Within HSEsol, the (110) surface plane of Mg-La-Y compound Mg₃La₄Y (P4/mmm) (13.6 Å thick) is found to have a D(E) averaged from about 0.2 eV below to about 0.2 eV above E_F of 1.036 states/eV per atom.
Within HISS, SrCu3O4 (Pm-3n) is found to have a D(E) averaged from about 0.4 eV below to about 0.4 eV above E_F of 0.324 states/eV per atom.
Within HSE06, Sn at the Ga position in La-Cu-Ga compound LaCu₂Ga₃ (P6/mmm) (1-in-18 replacement) is found to have a substitution energy E_sub of 0.49 eV.
The (11-20) surface of Cd3ZnS3Te (R3m) (8.3 Å film) was studied in PBEsol+D3(BJ) (remark: doubtful: it includes the strain energy of another functional's geometry), where its surface energy γ equals 0.84 J m-2.
Within r2SCAN, ordered Hf₀.₂Zr₀.₁Ti₀.₇Zn (I4mm) is found to have a D(E) averaged from about 0.4 eV below to about 0.4 eV above E_F of 0.583 states/eV per atom and an excess enthalpy over a mechanical mixture of P4/mmm HfZr₄Zn₅ and P4/mmm HfTi₄Zn₅ of 4.333 meV per atom.
Within r2SCAN, the neutral N vacancy (site 2 of 4) in ordered Sc₀.₅Al₀.₅N (P2/m) (48-atom simulation cell, with respect to the elemental phases) is found to have a formation enthalpy of 4.30 eV.
Within r2SCAN, Pt at the Pd position (site 2 of 2) in Hf-Fe-Pd compound HfFePd₆ (P6₃/mmc) (1-in-24 replacement) is found to have a substitution energy E_sub of -0.32 eV.
Within PBEsol, the neutral Rh vacancy in Sr-Rh-Ga compound SrRhGa₆ (P4/mmm) (32-atom simulation cell, with respect to the elemental phases) is found to have a formation enthalpy of 2.16 eV.
Within r2SCAN, ordered Sc₂AgZn₀.₇₅Cd₀.₂₅ (Fmm2) is found to have an atomic volume of 19.7 A^3/atom.
ScSeS (C2/m) was studied in PBEsol, where its D(E) averaged from about 0.2 eV below to about 0.2 eV above E_F equals 0.102 states/eV per atom, its G_VRH equals 28.87 GPa, its E_VRH equals 73.42 GPa, its Poisson's ratio (Voigt–Reuss–Hill average) equals 0.271, its speed of sound (longitudinal, polycrystalline) equals 4.779 km/s and its transverse acoustic velocity v_T in polycrystalline form equals 2.677 km/s.
Sb at the P position (site 2 of 2) in ZrP (zirconium phosphide) (R3m) (1-in-14 replacement) was studied in r2SCAN, where its a-axis lattice constant equals 3.711 Å, its unit-cell parameter c equals 19.31 Å, its average of the 6 shortest interatomic distances from the doping site equals 2.778 Å and its relative change in mean atomic volume equals 2.560 %.
YScO4 (Cm) was studied in PBEsol, where its G_VRH equals 73.27 GPa, its E_VRH equals 192.3 GPa and its Poisson's ratio (Voigt–Reuss–Hill average) equals 0.312.
Fe2IrRh3Pt3 (Cm) was studied in TM (remark: not the ground state), where its theoretical E_g equals 0.00 eV.
Within HSE06, Si substituting for Ge in thortveitite-type Sc2Ge2O7 (C2/m) (1 in 6) is found to have a theoretical largest gap near E_F of 6.484 eV and a theoretical electronic gap between occupied and empty levels of 6.484 eV.
Within HSE06, the (110) surface plane of Sc-Hf-Ir-Cu compound ScHfIrCu (F4̄3m) (11.4 Å thick) (remark: doubtful: it includes the strain energy of another functional's geometry) is found to have a surface energy γ of 1.62 J m-2.
As substituting for Se (site 4 of 5) in Ge7SSe5Te (Cm) (1 in 15) was studied in HSE06, where its theoretical largest gap near E_F equals 0.392 eV and its theoretical electronic gap between occupied and empty levels equals 0.000 eV.
Within HSE06, a neutral Sb interstitial in YZnSbO (P4/nmm) (32-atom cell) is found to have a theoretical electronic gap between occupied and empty levels of 0.000 eV.
Within vdW-DF2, Sr₂CaI₆ (strontium calcium iodide) (C2/m) is found to have an atomic volume of 46.9 A^3/atom.
Zr₆ZnSb₂ (zirconium zinc antimonide) (P6̄2m) was studied in LDA (remark: doubtful: it includes the strain energy of another functional's geometry), where its E_form equals -0.56 eV/atom.
In4Ag7AuBi2Sb2 (Cm) was studied in r2SCAN, where its E_form equals 0.05 eV/atom.
Within vdW-DF3-opt1, a neutral In interstitial in In2S (R-3m) (24-atom cell, In-rich) (remark: doubtful: it includes the strain energy of another functional's geometry) is found to have a formation enthalpy of 1.01 eV.
Neutral interstitial H in Hf₃Ti₂C₃N₂ (R3m) (40-atom simulation cell, with respect to the elemental phases) was studied in BEEF-vdW (remark: doubtful: it includes the strain energy of another functional's geometry), where its formation enthalpy equals 1.54 eV.
the Mg-Sc-Au-Zn compound MgScAu₄Zn₂ (R3̄m) was studied in OFR2, where its D(E) averaged from about 0.4 eV below to about 0.4 eV above E_F equals 0.346 states/eV per atom.
the Sc-Fe-Al compound Sc₄FeAl₃ (P4/mmm) was studied in WC, where its D(E) averaged from about 0.4 eV below to about 0.4 eV above E_F equals 0.490 states/eV per atom.